Simulation summary

When As<sub>4</sub>S<sub>5</sub> (P2<sub>1</sub>) is calculated with r2SCAN+D3(BJ), the formation energy per atom is -0.18 eV/atom.
When Ba2ScAsO6 (Fm-3m) is calculated with r²SCAN, the formation energy per atom is -2.83 eV/atom.
We ran PBEsol on Ge<sub>2</sub>Ta (P4/nmm) and found that its formation energy per atom is -0.22 eV/atom.
We ran r²SCAN on CN<sub>2</sub>Nb<sub>2</sub>W (Amm2) and found that its formation energy per atom is -0.88 eV/atom.
We ran r²SCAN on PbSiSn<sub>2</sub> (I-42d) and found that its formation energy per atom is 0.16 eV/atom.
When As<sub>3</sub>BiCd<sub>2</sub>Sn<sub>2</sub> (C2) is calculated with r2SCAN+rVV10, the formation energy per atom is -0.10 eV/atom.
When Ag<sub>3</sub>GaIn<sub>2</sub>O<sub>6</sub> (C2/m) is calculated with LDA, the formation energy per atom is -1.35 eV/atom.
When PbTi<sub>2</sub>Zr<sub>2</sub>Sb (I4mm, #107) is calculated with MACE-MPA-0 (machine-learned potential), the formation energy per atom is -0.40 eV/atom.
When As<sub>2</sub>Ga<sub>4</sub>PSb (P-4m2) is calculated with PBEsol, the formation energy per atom is -0.26 eV/atom.
When AlLiScZn (F-43m) is calculated with RPA@r2SCAN, the formation energy per atom is -0.28 eV/atom.
We ran r²SCAN on HgZr<sub>5</sub> (P4/mmm) and found that its formation energy per atom is -0.08 eV/atom.
When Ca3Hf2O7 (I4/mmm) is calculated with r²SCAN, the formation energy per atom is -3.43 eV/atom.
We ran r²SCAN on BaRhZn2 (R-3m) and found that its formation energy per atom is -0.37 eV/atom.
We ran PBEsol on SrGeBr (R-3m) (remark: doubtful: it relaxed to a cell whose proportions differ from the given one's by over 8%) and found that its formation energy per atom is -1.36 eV/atom.
We ran r²SCAN on AsBiLu<sub>2</sub>O<sub>8</sub> (C2) and found that its formation energy per atom is -2.36 eV/atom.
We ran PBEsol on AgMgNaS<sub>4</sub>Sn (I-4) and found that its formation energy per atom is -0.75 eV/atom.